Computed values

Zn6Se2Te3S (C2, monoclinic) by optB86b-vdW → density of states within about 0.4 eV of the Fermi level 0.294 states/eV per atom
La2Ni2AsSb (Amm2, orthorhombic) by hybrid DFT (HSE06) → calculated band gap 0.00 eV
Nb3Ge2Sn (P3m1, trigonal) by DFT (LDA) → volume 20.9 Å³/atom
Cr8N (Fm-3m, cubic) by DFT (r2SCAN) (remark: without LO-TO splitting) → top optical phonon 669 cm-1